DFT results

Q: What does DFT-r2SCAN give for a neutral Zr-on-Mn antisite in MnZrO<sub>3</sub> [R3c, no. 161] (40-atom cell, from the pure elements) (remark: doubtful: two programs disagree under PBEsol)?
A: The E<sub>form</sub> is -0.45 eV.

Task: estimate the DFT-HSE06 result for MgBeHg<sub>6</sub>S<sub>8</sub> [F-43m, no. 216] (remark: doubtful: two programs disagree under PBEsol).
Answer: formation energy -0.46 eV atom⁻¹

Q: What does DFT-PBEsol give for V<sub>3</sub>Cr<sub>3</sub>Mn<sub>2</sub> [Pmmm, no. 47]?
A: The DOS near E<sub>F</sub> (about ±0.4 eV) is 0.623 states/eV per atom.

Task: estimate the DFT (LDA) result for RbCdBiBr<sub>2</sub>Cl<sub>4</sub> [C2, no. 5].
Answer: V/N 31.6 Å3/atom

Q: What does TM give for TaNb<sub>2</sub>Si<sub>2</sub> [P4/mbm, no. 127]?
A: The DOS near E<sub>F</sub> (about ±0.4 eV) is 0.551 states/eV per atom.

Task: estimate the BEEF-vdW result for a 2D form of WMoVSe<sub>6</sub> [Cm, no. 8] (2 layers).
Answer: DOS near E<sub>F</sub> (about ±0.2 eV) 0.224 states/eV per atom, spin polarization near the Fermi level -44.43 % and maximum local spin moment 0.699 Bohr magnetons

Task: estimate the DFT-PBEsol result for a (11-20)-oriented surface of In<sub>3</sub>GaP<sub>2</sub>Sb<sub>2</sub> [R3m, no. 160] (10.8 Å film).
Answer: valence band maximum below the vacuum level 4.82 eV

Task: estimate the DFT-PBEsol result for Sc<sub>2</sub>MoSi<sub>2</sub> [P4/mbm, no. 127].
Answer: theoretical VBM–CBM gap 0.00 eV

Task: estimate the MACE-MPA-0 (machine-learned potential) result for BaSrZnSeO<sub>6</sub> [F-43m, no. 216].
Answer: V/N 12.8 Å3/atom

Task: estimate the DFT-HSE06 result for a (010)-oriented surface of MgHgSe<sub>2</sub> [Cm, no. 8] (8.6 Å film).
Answer: theoretical VBM–CBM gap 2.31 eV

Q: What does DFT-HSE06 give for a 2D form of In<sub>2</sub>ZrI<sub>6</sub> [R-3, no. 148] (4 layers)?
A: The electron affinity (EA) is 3.98 eV.

Task: estimate the HISS result for a (110)-oriented surface of Nb<sub>3</sub>IrPt<sub>2</sub> [P4/mmm, no. 123] (7.9 Å film).
Answer: theoretical VBM–CBM gap 0.00 eV

Q: What does SevenNet-0 (machine-learned potential) give for Sc<sub>2</sub>SiSe [Cmcm, no. 63]?
A: The formation energy is -1.25 eV atom⁻¹.

Q: What does DFT-PBEsol give for Sn<sub>6</sub>GaGe<sub>8</sub>C<sub>3</sub> [P1, no. 1] (far pair)?
A: The DOS near E<sub>F</sub> (about ±0.4 eV) is 0.117 states/eV per atom.

Q: What does DFT-HSE06 give for Br substituting for I (3-fold site) in AmI<sub>2</sub> [P2<sub>1</sub>/c, no. 14] (1 in 16)?
A: The net magnetic moment of the simulation cell (spin only) is 56 Bohr magnetons and the maximum local spin moment is 6.922 Bohr magnetons.

Task: estimate the vdW-DF2 result for a (110)-oriented surface of V<sub>2</sub>CrMn [Fm-3m, no. 225] (6.1 Å film) (remark: doubtful: it includes the strain energy of another functional's geometry).
Answer: surface energy per unit area 2.64 J/m2

Task: estimate the DFT-r2SCAN result for a neutral Fe-on-Pt antisite (next to 2 Fe, 7 Pd and 3 Pt) in Fe2Pt5Pd5 [C2/m] (36-atom cell).
Answer: mean outward NN displacement Δr around the defect -0.034 angstrom and largest atomic shift in the host crystal 0.155 angstrom

Task: estimate the v2-sregTM result for a (10-10)-oriented surface of delta-Pd<sub>2</sub>Al<sub>3</sub> [P-3m1, no. 164] (14.6 Å film).
Answer: work function φ 4.58 eV

Task: estimate the DFT-r2SCAN result for the (11-20) surface of Ni2Au3CuSn6 [P-31m] (7.2 Å film).
Answer: DOS near E<sub>F</sub> (about ±0.2 eV) 0.521 states/eV per atom

Q: What does DFT-HSE06 give for a neutral P-site vacancy in KInP [C2/m, no. 12] (36-atom cell)?
A: The theoretical largest E<sub>g</sub> near the Fermi energy is 0.599 eV and the theoretical HOMO-LUMO gap is 0.000 eV.

Task: estimate the HSE06+D3 result for Se substituting for Sn in 4H-SnS<sub>2</sub> [P6<sub>3</sub>mc, no. 186] (12.5% Se) (remark: doubtful: two programs disagree under rVV10).
Answer: cell parameter along the c axis 12.16 angstrom

Q: What does DFT-HSE06 give for Ta<sub>2</sub>W<sub>5</sub>Mo [Pbam, no. 55]?
A: The DOS near E<sub>F</sub> (about ±0.4 eV) is 0.339 states/eV per atom.

Task: estimate the DFT-r2SCAN result for Pb substituting for Sn in TaSn<sub>2</sub> [P3<sub>2</sub>12, no. 153] (1 in 18).
Answer: ΔE<sub>sub</sub> 0.75 eV

Q: What does HSE06+D3 give for a 2D form of InGaS<sub>2</sub>Se [Cmc2<sub>1</sub>, no. 36] (1 layer)?
A: The electron affinity (EA) is 4.23 eV.

Q: What does PET-OMat-S (machine-learned potential) give for Hf<sub>2</sub>Ti<sub>4</sub>PdSb [Pm, no. 6]?
A: The K<sub>0</sub> is 118 GPa.

Q: What does DFT-HSE06 give for GaAl<sub>3</sub>B<sub>4</sub>CN<sub>7</sub> [P1, no. 1] (middle pair) (remark: doubtful: the cells may differ in a second way, such as a distortion that only some of them made, so their differences needn't come from the stated change)?
A: The theoretical largest E<sub>g</sub> near the Fermi energy is 3.000 eV and the theoretical HOMO-LUMO gap is 3.000 eV.

Q: What does DFT-r2SCAN give for a (11-20)-oriented surface of Ga<sub>4</sub>AlPSb<sub>4</sub> [R3m, no. 160] (6.4 Å film)?
A: The surface energy per unit area is 0.59 J/m2.

Q: What does SevenNet-l3i5 (machine-learned potential) give for a (001)-oriented surface of LaCoAl [P2<sub>1</sub>/c, no. 14] (10.1 Å film)?
A: The surface energy per unit area is 1.11 J/m2.

Task: estimate the DFT-PBEsol result for As substituting for Be in Be<sub>2</sub>Hf [P6/mmm, no. 191] (1 in 24).
Answer: ΔE<sub>sub</sub> -2.38 eV

Task: estimate the DFT-PBEsol result for a (100) film of ScPd5Ag2 (about 8 Å thick ({110} on the underlying tetragonal axes), with Zn for the outermost Ag).
Answer: work function φ 4.53 eV

Q: What does DFT-HSE06 give for Pb substituting for Pd in L12 FePd<sub>3</sub> (1 in 24) (remark: doubtful)?
A: The net magnetic moment of the simulation cell (spin only) is 35.02 Bohr magnetons.

Task: estimate the DFT-PBEsol result for WOs<sub>2</sub>Ga [P4/mmm, no. 123].
Answer: DOS near E<sub>F</sub> (about ±0.4 eV) 0.592 states/eV per atom